Calculated properties

HSE run on (101)-oriented Pd5AgZn4 surface in P4/mmm, thickness t = 11.4 Å (remark: doubtful: it includes the strain energy of another functional's geometry) finished: E_surf = 1.5 J m⁻²
r2SCAN+D3(BJ)-ATM run on Cu2GeSe3 in Cmc21, (110) surface, 11.7 Å film finished: E_surf = 0.5 J m⁻²
r2SCAN+rVV10 run on (100)-oriented FeRhCo2 surface in I-4m2, thickness t = 5.4 Å (remark: doubtful: it includes the strain energy of another functional's geometry) finished: E_surf = 2.7 J m⁻²
r²SCAN run on (110)-oriented NbV5W4 surface in P4/mmm, thickness t = 6.5 Å finished: E_surf = 3.0 J m⁻²
SevenNet-0 (machine-learned potential) run on (11-20)-oriented Ru5Ni3 surface in P-6m2, thickness t = 6.6 Å finished: E_surf = 2.7 J m⁻²
r2SCAN+rVV10 run on (11-20)-oriented Mg2NiO3 surface in P-3m1, thickness t = 8.9 Å finished: E_surf = 2.6 J m⁻²
HSE run on (110)-oriented Pd7Al3 surface in C2/m, thickness t = 3.9 Å (remark: doubtful: it includes the strain energy of another functional's geometry) finished: E_surf = 1.6 J m⁻²
GGA-PBEsol run on (10-10)-oriented Y3IrPd2Al3 surface in P-62m, thickness t = 6.0 Å finished: E_surf = 1.4 J m⁻²
TM run on Hf4TiC2N3 in Immm, (010) surface, 9.0 Å film (remark: doubtful: it includes the strain energy of another functional's geometry) finished: E_surf = 1.8 J m⁻²
LDA run on CaGa2SiN4 in I-42m, (100) surface, 9.8 Å film (remark: doubtful: it includes the strain energy of another functional's geometry) finished: E_surf = 2.5 J m⁻²
HSE run on (001)-oriented V10Mo surface in C2/m, thickness t = 5.6 Å (remark: doubtful: it includes the strain energy of another functional's geometry) finished: E_surf = 3.1 J m⁻²
PET-OMat-S (machine-learned potential) run on (110)-oriented VNi2Ga surface in Fm-3m, thickness t = 6.1 Å finished: E_surf = 1.8 J m⁻²